Computed values

We ran GGA-PBEsol on VCu$_{2}$ (space group I4/mmm, no. 139) and found that its energy of formation is 0.08 eV/atom.
We ran r2SCAN meta-GGA on Mn$_{8}$Os$_{2}$SiGe (space group C2/m, no. 12) and found that its energy of formation is 0.02 eV/atom.
When a neutral vacancy on the As sublattice (next to 6 Nb) in TaNb$_{7}$As$_{2}$P$_{6}$ (space group Cm, no. 8) (32-atom cell, from the pure elements) is calculated with MACE-MPA-0 (machine-learned potential), the defect formation energy is 2.83 eV.
When substitutional Mg on the Al site (site 2 of 6) in GaAl$_{6}$NP$_{6}$ (space group Cm, no. 8) (1 in 18) is calculated with r2SCAN meta-GGA, the calculated widest gap near the Fermi level is 1.147 eV and the calculated gap between filled and empty levels is 0.000 eV.
When a (10$\bar{1}$0)-oriented surface of YRh$_{2}$Sn (space group P6$_{3}$/mmc, no. 194) (11.5 Å film) is calculated with HSE06 hybrid DFT, the density of states within about 0.2 eV of the Fermi level is 0.449 states/eV per atom.
When Gd substituting for V in alpha-Sr2VO4 (space group I4/mmm) (1 in 5) is calculated with GGA-PBEsol, the substitution energy is 0.07 eV.
We ran HSEsol+SOC on a (100) film of SrAg5In (about 7 Å thick) and found that its calculated band gap is 0.00 eV.
When Nb4TaAlMo2 (space group P4/mmm) is calculated with GGA-PBEsol (remark: doubtful), the energy of mixing from Nb2AlMo and Nb2TaMo in the Fm-3m structure is -26.62 meV/atom.
We ran r2SCAN meta-GGA on substitutional Sn on the Ni site in Ni3Sn-type Ni$_{3}$In (1 in 18) and found that its density of states within about 0.4 eV of the Fermi level is 0.913 states/eV per atom and its largest spin moment on one atom is 0.000 μB.
When a neutral O interstitial in MnO2 (space group Pnnm) (24-atom cell) is calculated with BEEF-vdW, the density of states within about 0.4 eV of the Fermi level is 0.214 states/eV per atom, the net spin moment of the cell is 0.030 μB and the largest spin moment on one atom is 2.522 μB.
We ran N12 on substitutional Hf on the Ca site in CaAg$_{2}$Sn (space group Pmmn, no. 59) (1 in 8) and found that its density of states within about 0.4 eV of the Fermi level is 0.275 states/eV per atom.
When substitutional Ni on the Cr site in Cr$_{2}$InTe$_{4}$ (space group I4$_{1}$/amd, no. 141) (1 in 8) is calculated with HSE06 hybrid DFT (remark: doubtful), the net spin moment of the cell is 21.45 μB and the largest spin moment on one atom is 3.506 μB.
When the (101) surface of Ti4CoSn (space group P4/mcc) (6.0 Å film) is calculated with r2SCAN meta-GGA, the mean distance to the nearest neighbour is 2.469 Å, the distance between the film's outermost nuclei is 5.033 Å and the shortest distance between two atoms is 2.262 Å.
When Pt$_{9}$Ge$_{5}$As (space group Cmcm, no. 63) (far pair) is calculated with r2SCAN meta-GGA, the density of states within about 0.4 eV of the Fermi level is 0.365 states/eV per atom and the interaction energy of the pair (negative for attraction) is 0.042 eV.
We ran HSE06 hybrid DFT on a (11$\bar{2}$0)-oriented surface of LiNbO$_{2}$ (space group R3m, no. 160) (5.8 Å film) and found that its surface energy is 2.33 J/m2.
When a (110)-oriented surface of La$_{3}$Au$_{2}$As$_{4}$ (space group C2/m, no. 12) (7.9 Å film) is calculated with r2SCAN+rVV10 (remark: doubtful: it includes the strain energy of another functional's geometry), the surface energy is 0.99 J/m2.